DFT results

r2SCAN meta-GGA predicts that a neutral niobium vacancy (VNb) (16-fold site) in CoNb (#194) (36 atoms per supercell) has a mean outward shift of the defect site's first shell of neighbours of -0.024 Å and a largest shift of a host atom of 0.530 Å.
r2SCAN meta-GGA predicts that an indium atom occupying a cadmium lattice site (InCd) (site 2 of 2) in HgCd₂S₃ (#156) (doped with 12.5% indium) has a lattice constant a of 4.196 Å, a lattice constant c of 10.25 Å, a mean distance from the doped site to its 4 nearest neighbours of 2.526 Å and a change in volume per atom of 1.380 %.
DFT-LDA predicts that the (110) HgCu₂GeS₂Se₂ surface (#42) (11.2-Å-thick slab) (remark: doubtful: it includes the strain energy of another functional's geometry) has a surface energy of 0.73 J/m2.
r2SCAN meta-GGA predicts that the (101̄0) AlGa₂Pt₂ surface (#164) (11.0-Å-thick slab) has a work function of 4.87 eV.